Simulation summary

With optB88-vdW//rev-vdW-DF2, we obtain for the heterogeneous reaction Ni(PF3)4(gas) + SiH2Cl2(gas) → NiSi(solid) + 4 PF3(gas) + 2 HCl(gas) (remark: this method missed its lab check, putting depositions too far uphill) a free energy of reaction, ΔGr, at 200 °C and a partial pressure of 1 bar for each gas of -0.64 eV, a free energy of reaction, ΔGr, at 300 °C and a partial pressure of 1 bar for each gas of -1.23 eV and a free energy of reaction, ΔGr, at 400 °C and a partial pressure of 1 bar for each gas of -1.81 eV. Calculations on the decomposition reaction Ru(PF3)5(g) → Ru(s) + 5PF3(g) with r2SCAN+rVV10//rev-vdW-DF2 (remark: this method missed its lab check, putting depositions too far uphill) yield a free energy of reaction, ΔGr, at 200 °C and a partial pressure of 1 bar for each gas of 0.03 eV.